Computed values

| compound | space group | method | remark | result |
|---|---|---|---|---|
| Ag$_2$In$_2$Li | #166 | PET-MAD-S 1.6 (machine-learned potential) | - | single-crystal elastic constant C11 75.46 GPa; single-crystal elastic constant C12 52.73 GPa; single-crystal elastic constant C13 33.25 GPa; single-crystal elastic constant C33 102.6 GPa; single-crystal elastic constant C44 11.20 GPa; largest normal-mode wavenumber at the simulation cell's Brillouin-zone center 278.2 cm^-1 |
| LiSc2Ga2 | P4/mbm | PET-MAD-S 1.6 (machine-learned potential) | - | single-crystal elastic constant C11 44.31 GPa; single-crystal elastic constant C12 62.26 GPa; single-crystal elastic constant C13 62.09 GPa; single-crystal elastic constant C33 94.14 GPa; single-crystal elastic constant C44 57.43 GPa |
| Fe$_3$Ni$_2$ | #166 | EAM (force field) | - | single-crystal elastic constant C11 446.1 GPa; single-crystal elastic constant C12 186.2 GPa; single-crystal elastic constant C13 129.9 GPa; single-crystal elastic constant C33 489.9 GPa; single-crystal elastic constant C44 103.8 GPa |
| PbSSnTe | #160 | PBE | doubtful: the cell is unstable against strain in DFT | single-crystal elastic constant C11 64.14 GPa; single-crystal elastic constant C12 29.91 GPa; single-crystal elastic constant C13 22.31 GPa; single-crystal elastic constant C33 39.80 GPa; single-crystal elastic constant C44 -5.45 GPa |